U₃Si₂C₂ (001) (I4/mmm), top layer half a layer of U, then Si, U and C / r2SCAN / surface energy σ 1.68 J m-2
ZrIrSi (001) (Pnma), top layer Ir, then Si / r2SCAN / surface energy σ 2.46 J m-2
CuMnSbO6 (P42nm), (100) surface, ending in 3 O over CuMnSb, pattern: 2 of 2 that end so / r2SCAN+U / surface energy σ 1.24 J m-2
SrNb₂O₆ (10-1) (C2/m), top layer O, then O and Nb / r2SCAN / surface energy σ 0.64 J m-2
CuHg₂GaSe₄ (001) (I-42m), top layer half a layer of Hg, then 2 Se / r2SCAN+rVV10 / surface energy σ 0.35 J m-2
NASICON-type MnTi₄(PO₄)₆ (0001), top layer Ti, then 3 O / r2SCAN+U / surface energy σ 0.59 J m-2
Rb₃PO₄ (011) (Pnma), top layer Rb, then Rb and O / r2SCAN / surface energy σ 0.28 J m-2
Hf₃Si₂ (100) (P4/mbm), top layer half a layer of Hf, then Si / r2SCAN / surface energy σ 2.32 J m-2
chalcopyrite Ga₂AsP (110) (I-42d), top layer Ga₂AsP, then Ga₂AsP / r2SCAN / surface energy σ 0.81 J m-2
Tb₂CuGe₄O₁₂ (111) (P-1), top layer GeO, then O / r2SCAN / surface energy σ 0.84 J m-2
Y4C7 (P21/c), (001) surface, ending in Y over 2 C / r2SCAN / surface energy σ 1.78 J m-2
BaTm₂S₄ (001) (Pnma), top layer S, then BaS / r2SCAN+rVV10 / surface energy σ 0.89 J m-2